compound, space group, system, functional, result
KNaIrF6, P312, -, r²SCAN shifted to the HSE06 gap, refractive index at 589 nm (across c) 1.52; refractive index at 589 nm (along c) 1.47
Ba3Pt2As4, C2/m, -, r²SCAN+rVV10, colour CIELAB (L*) 70; colour CIELAB (a*) 3; colour CIELAB (b*) 2; colour CIELAB (C*) 3
C3H9Br3P2, P21/c, -, r²SCAN+rVV10, "electrons per atom (filled shells, C 2p) 3.6; band centre from the valence band top (filled shells, C 2p) -5.37 eV; electrons per atom (filled shells, H 1s) 0.6; band centre from the valence band top (filled shells, H 1s) -5.50 eV; electrons per atom (filled shells, P 3p) 2.7; electrons per atom (filled shells, Br 4p) 5.4"
Gd2SnH2, I4/mmm, -, r²SCAN, resistivity times mean free path along worst axis 135 ×10⁻¹⁶ Ω m²
MgZr3O, Cmcm, -, r²SCAN, volume 18.5 Å³/atom
La2Pd3Sb, P63/mmc, -, r²SCAN, mean Bader basin volume (La) 22.2 Å³; mean Bader basin volume (Pd) 23.8 Å³; mean Bader basin volume (Sb) 29.1 Å³
Na2InAlS4, I-4, -, r²SCAN+rVV10, electron density of states mass 0.34 m_e; effective density of conduction states at 300 K 4.9e+18 per cm³; distance to the next conduction band 1.20 eV; hole mass 1.1 m_e; hole density of states mass 1.1 m_e; effective density of valence states at 300 K 3e+19 per cm³
Mg6CuAu5, Cmmm, -, r²SCAN, mean Bader basin volume (Mg) 5.7 Å³; mean Bader basin volume (Cu) 21.7 Å³; mean Bader basin volume (Au) 30.0 Å³
Sr2Cu3AuSn4, P-4m2, 119Sn Mössbauer effect, r²SCAN, mean isomer shift against CaSnO3 or SnO2 1.95 mm/s
La2Sn3Bi3, Pmmm, -, r²SCAN+rVV10, reflectance (450 nm) 64 %; reflectance (550 nm) 66 %; reflectance (633 nm) 66 %; reflectance (650 nm) 66 %
Cs2PSe5, P-1, -, r²SCAN+rVV10, bulk over shear modulus 1.99; longitudinal sound speed 2.37 km/s; transverse sound speed 1.30 km/s; mean sound speed 1.45 km/s; Debye temperature 133 K; minimum lattice thermal conductivity 0.26 W/(m K)
Bi3In5S12, C2/m, -, r²SCAN, "electrons per atom (filled shells, Bi 6s) 1.9; band centre from the valence band top (filled shells, Bi 6s) -9.95 eV; electrons per atom (filled shells, Bi 6p) 2.2; electrons per atom (filled shells, In 5s) 0.9; band centre from the valence band top (filled shells, In 5s) -5.88 eV; electrons per atom (filled shells, In 5p) 1.5"